the gas-phase ligand exchange Cu(acac)2 + SiH3N(CH3)2 → Cu(N(CH3)2)(acac) + SiH3OC(CH3)(CHC(CH3)(O)), acac: acetylacetonate by ωB97X-D3(BJ) → new Cu–N bond length in the first product 1.81 Å, Mayer bond order of the new Cu-N bond in the first product 1.02, partial atomic charge (Hirshfeld) on Cu in product 1 0.49 e
4H-SiC (space group P63mc), B on C's site next to interstitial F, in its lowest form at each charge by DD-r2SCAN (remark: not checked against measurements) → P_min (q = 0), lowest principal value of the elastic dipole tensor Pij (P > 0 for expansion) 12.8 eV, intermediate eigenvalue of the elastic dipole tensor in charge state 0 (positive for lattice expansion) 14.1 eV, largest principal value of the elastic dipole tensor in charge state 0 (positive for lattice expansion) 35.6 eV
amorphous indium gallium zinc oxide with an atomic ratio of In:Ga:Zn = 2:1:2, Zn atom (neighbours O at 1.89, 2.00, 2.00 and 2.04 Å; H at 1.95 Å; nearest metal Zn at 2.96 Å; 1.95 Å from the defect) at interstitial H (charge 0; as H on metal; nearest metals Zn at 1.7 Å, Zn at 2.0 Å, In at 3.1 Å, Ga at 3.1 Å and Zn at 3.3 Å) by r2SCAN meta-GGA (remark: a learned potential made the glass; the structure isn't a minimum in HSE06; this form is never the stable one in HSE06) → s-like net spin within the atom's PAW radius -0.007 electrons, p-orbital spin population in the atom's PAW sphere -0.003 electrons, d contribution to the atomic spin moment inside the PAW sphere 0.042 electrons
reaction Ir(hfac)* → Ir* + hfac* on Ir(211), hfac: hexafluoroacetylacetonate by rev-vdW-DF2 (remark: this method missed its lab check; the barrier may be too low, as DFT didn't follow the whole path) → reaction barrier measured from the adsorbed reactant 0.72 eV
Rh (space group Fm3̄m, no. 225), suspended (111)-oriented film, 1.1 nm in thickness,, slab of 5 atomic layers, ordered N adlayer (8 atoms/nm²) on the top surface by PBEsol on rescaled r2SCAN geometries (remark: functionals differ widely on its moments) → largest local magnetic moment on any atom 0.00 Bohr magnetons
CuBe₂ (space group Fd3̄m, no. 227) by LAK (remark: not checked against measurements) → AFS (sum of spin-up and spin-down) 22.8 Å⁻², mean Fermi velocity vF 9.38 ×10⁵ m/s, DOS at EF 0.139 states/(eV atom)
HF₂⁻-induced splitting of Ge(SiH₃)(OH)₂-SiH₃ (SiGe model cluster) at its Ge–Si bond under aqueous conditions, 1 further explicit water, etchant at 1 mol/L, associative path by r2SCAN-D4/SMD//B3LYP-D4 (remark: this method missed its lab check; no saddle was found, so a constrained structure stands in for it; with so few waters the separated reactants lie too high, so the etchant seems too reactive) → free energy of the second transition state (Ge–Si bond breaking) relative to the isolated reactants at 25 °C 127.1 kJ/mol
a-Ga₂O₃, O atom (bonded to 3 Ga; 3.72 Å from the defect) at an O vacancy holding two H (charge +2; as one H on metal and a hydroxyl; the missing O was bonded to 3 Ga; nearest metals Ga at 1.8 Å, Ga at 1.9 Å, Ga at 2.2 Å, Ga at 2.8 Å and Ga at 2.9 Å) by HSE06 on r2SCAN geometries (remark: such values missed their lab check; a learned potential made the glass) → C_Q(¹⁷O) 5.02 MHz
gas-phase reaction WOBr2 → WBr2 + O by ωB97M(2)//PBE0-D3(BJ) (remark: not checked against measurements; a ground state's spin is unsure) → ΔHr(T = 298 K) 755.3 kJ/mol
a-InGaZnO₄, O atom (bonded to 2 Ga and 1 Zn at 1.88 to 1.94 Å), pristine, quenched model 3 by r2SCAN with semicore states (remark: such values missed their lab check; a learned potential made the glass) → C_Q(¹⁷O) 5.27 MHz
gas-phase reaction HfBr(OMe)3 → Hf(OMe)3 + Br by a collision-limit estimate on ωB97M(2)//PBE0-D3(BJ) (remark: not checked against measurements) → common logarithm of an upper bound on the high-pressure-limit rate constant in s⁻¹ at 200 °C -31.3, common logarithm of an upper bound on the high-pressure-limit rate constant in s⁻¹ at 300 °C -22.5, common logarithm of an upper bound on the high-pressure-limit rate constant in s⁻¹ at 400 °C -16.4
Ru (space group P6₃/mmc, no. 194), suspended (0001)-oriented film, 0.64 nm in thickness,, slab of 3 atomic layers, ordered N adlayer (7.9 atoms/nm²) on the top surface by PBEsol on rescaled r2SCAN geometries → N(EF) per atom of the conductor 1.18 states/(eV atom)
rutile (TiO₂), chlorine at the oxygen position by DD-RSH-CAM (remark: this method missed its lab check) → E(1+/0) - E_VBM 3.40 eV, E_CBM - E(1+/0) 0.67 eV
reactant complex of the gas-phase oxidative addition Ru(cymene) + NH3 → RuH(cymene)(NH2), triplet; cymene: p-cymene by PW6B95-D3(BJ)//ωB97X-D3(BJ) (ωB97X-V for some structures) (remark: not checked against measurements) → 298 K enthalpy referenced to the isolated reactants -88.7 kJ/mol
reaction AlH3(N(CH3)3)* → AlH2(N(CH3)3)* + H* on Al-terminated RuAl(100) precovered with 22.3 Ru per nm², in-plane cell area 1.07 nm² by optB88-vdW//rev-vdW-DF2 (remark: the same calculation in rev-vdW-DF2 missed its lab check on clean surfaces' barriers; the layer is metastable) → energy of the activated complex relative to the reactant in the gas phase -5.37 eV, difference in gas-referenced transition-state energy between the covered and clean surfaces (covered − clean) -4.16 eV
gaseous Ru(PhEt), name: (ethylbenzene)ruthenium by ωB97M-V//ωB97X-D3(BJ) → change in cation energy upon geometry optimization from the neutral structure -0.13 eV, anion energy change on optimisation from the neutral molecule's geometry 0.00 eV